Computed values

Within r²SCAN+SOC, the (0001) surface of hexagonal K3Bi in P63/mmc (16.3 Å film) is found to have an E_vac − E_VBM of 2.14 eV. The (100) surface of cesium copper sulfide CsCuS in Cmcm (film thickness 10.5 Å) was studied in PBEsol, where its E_vac − E_VBM equals 2.14 eV. The (100) surface of TlGaSe2 in I4/mcm (11.9 Å film) was studied in WC, where its E_vac − E_VBM equals 5.59 eV. Within r²SCAN, the (100) surface of CsNaTe in P4/nmm (5.2 Å film) is found to have an E_vac − E_VBM of 3.05 eV. Within r²SCAN, the NiTeO₄ (110) surface in Imma (film thickness 4.3 Å) (remark: not the ground state) is found to have an E_vac − E_VBM of 6.23 eV. Within PBEsol, the (001) surface of CaTiF6 in Fm-3m (4.1 Å film) is found to have an E_vac − E_VBM of 8.98 eV. Within r²SCAN+rVV10, the hexagonal perovskite rubidium cobalt trichloride (11-20) surface in P6₃/mmc (film thickness 6.9 Å) (remark: doubtful: the run may have ended in a false, metastable or unconverged electronic or spin state) is found to have an E_vac − E_VBM of 5.73 eV. the Li₄SeO₅ (001) surface in C2/c (film thickness 3.9 Å) was studied in HSE12s, where its E_vac − E_VBM equals 6.87 eV.